Calculated properties

* trigonal Al3PAsSb (P3m1, no. 156), Ge_Sb center, under +2.4% of biaxial strain in the (0001) plane (on the ordered crystal's own axes), 1 in 4: GGA-PBEsol (remark: doubtful: the moment doesn't fit the electron count, so bands are partly filled on this k-mesh) total magnetization of the cell 0.518 Bohr magnetons, largest atomic spin magnetic moment 0.076 Bohr magnetons
* trigonal Zr6NO (P-31c, no. 163), P_O center, 1 in 4: r²SCAN unit-cell parameter a 5.699 angstrom, unit-cell parameter c 10.64 angstrom, average of the 6 shortest interatomic distances from the doping site 2.503 angstrom, volume change per atom 3.170 %
* GaAl2AsSb2 (P3m1), Zn substituting for Al (site 1 of 4), 1 in 16: r²SCAN substitution energy E_sub 0.80 eV
* tetragonal BaIr2BAs (I4mm, no. 107), (100) face, 6.0 Å film: r²SCAN+SOC (remark: doubtful) density of states within about 0.2 eV of the Fermi energy 0.444 states/eV per atom
* orthorhombic ordered Rb0.8K0.2I (Immm, no. 71), V_I^0 center (site 3 of 3), 30-atom cell, from the pure elements: WC (remark: doubtful: it includes the strain energy of another functional's geometry) formation enthalpy 4.44 eV
* wurtzite-derived magnesium germanium nitride, Au_Mg center, 1 in 8: BEEF-vdW total magnetization of the cell 0.999 Bohr magnetons, largest atomic spin magnetic moment 0.331 Bohr magnetons
* Nb3TiC2Ge2 (P3m1), neutral Ti-on-Nb antisite (site 2 of 3), 32-atom cell: GGA-PBEsol density of states within about 0.4 eV of the Fermi energy 0.476 states/eV per atom
* tetragonal ordered Cd0.25Zn0.75S0.5Se0.5 (P-4m2, no. 115), N_S center, 1 in 8: LDA (remark: doubtful: it includes the strain energy of another functional's geometry) substitution energy E_sub 2.88 eV
* trigonal BaTiAs2O8 (P-3, no. 147): DD-r²SCANH computed widest band gap in the vicinity of the Fermi level 5.914 eV, computed E_LUMO − E_HOMO 5.914 eV
* hexagonal LaPtAs (P63/mmc, no. 194), V_La^0 center (site 1 of 2), 36-atom cell: GGA-PBEsol density of states within about 0.4 eV of the Fermi energy 0.396 states/eV per atom
* rhombohedral Al4NP3 (R3m, no. 160), (11-20) face, 5.5 Å film: LDA electron affinity 5.04 eV
* half-Heusler HfRhAs, (110) face, 8.5 Å film: HSE VBM depth below vacuum 3.92 eV